First-principles data

Calculations on the (010) surface of Ti4Mo [P21/m] (6.5 Å film) with rev-vdW-DF2 yield a DOS near E_F (about ±0.2 eV) of 1.846 states/eV per atom.
Calculations on Zr5BSn3 [P63/mcm] with r2SCAN+SOC yield a DOS near E_F (about ±0.4 eV) of 0.580 states/eV per atom.
With DFT-HSE06, we obtain for the V_Pt (q = 0) defect in MgZr2Pt2 [P4/mbm] (30-atom supercell, elemental reference states) (remark: doubtful: it includes the strain energy of another functional's geometry) an E_form of 3.09 eV.
With r2SCAN+rVV10, we obtain for the (001) surface of Rh4Ni [I4/mmm] (18.2 Å film) a surface energy per unit area of 3.11 J/m^2.
Calculations on the In_Si defect in ThSiSe [I4/mmm] (on 1 of 10 sublattice sites) with DFT-PBEsol (remark: doubtful) yield a substitution energy E_sub of 0.63 eV.
With HSEsol, we obtain for a 2D sheet of Te2Se [R3m] (2-layer-thick film) an effective mass of electrons of 0.10 mₑ.
Calculations on the (100) surface of La2Se3 [P21/m] (8.2 Å film) with DFT-PBEsol yield a surface energy per unit area of 0.47 J/m^2.
With r2SCAN+rVV10+SOC, we obtain for the As_Au defect in NiAuTe4 [P2/m] (on 1 of 4 sublattice sites) a DOS near E_F (about ±0.4 eV) of 0.501 states/eV per atom.